Computed values

| compound | symmetry | method | result |
|---|---|---|---|
| NbV2Fe3 | P4/mmm | DFT-r2SCAN | energy of formation -0.02 eV per atom |
| MnCmO4 | I4_1/amd | r2SCAN+U | electron density of states mass 7.9 m_e; effective density of conduction states at 300 K 5.6e+20 per cm³; distance to the next conduction band of its spin 0.42 eV; hole mass 3.6 m_e; hole density of states mass 17 m_e; effective density of valence states at 300 K 1.8e+21 per cm³ |
| SrSn2F6 | C2/c | DFT-r2SCAN | energy of formation -3.00 eV per atom |
| ordered ZrSe0.5S1.5 | Pmn2_1 | r2SCAN+rVV10 | bulk over shear modulus 1.66; longitudinal sound speed 3.94 km/s; transverse sound speed 2.28 km/s; mean sound speed 2.53 km/s; Debye temperature 261 K; minimum lattice thermal conductivity 0.57 W/(m K) |
| CsCr3Se3 | P63/m | DFT-r2SCAN | mean Bader charge (Cs) 0.81 e; mean Bader charge (Cr) 0.82 e; mean Bader charge (Se) -1.09 e |
| KZnSeF | P6_3mc | DFT-r2SCAN | energy of formation -1.89 eV per atom |
| Sc2HfSb3 | I4/mmm | r2SCAN+rVV10 | resistivity times mean free path along worst axis 21.9 ×10⁻¹⁶ Ω m² |
| LaEuTe2 | R-3m | r2SCAN+rVV10 | volume 33.8 Å³ per atom |
| Zr3InN | Cmcm | DFT-r2SCAN | reflectance (450 nm) 45 %; reflectance (550 nm) 48 %; reflectance (633 nm) 52 %; reflectance (650 nm) 52 % |
| La3Cu9In2 | Immm | DFT-r2SCAN | energy of formation -0.20 eV per atom |
| Zr3Pd4Cu2 | C2/m | DFT-r2SCAN | resistivity times mean free path along worst axis 32.7 ×10⁻¹⁶ Ω m² |
| NaLa2SbO6 | R-3 | DFT-r2SCAN | electron density of states mass 0.94 m_e; effective density of conduction states at 300 K 2.3e+19 per cm³; distance to the next conduction band 0.22 eV; hole mass 1.9 m_e; hole density of states mass 3.9 m_e; effective density of valence states at 300 K 2e+20 per cm³ |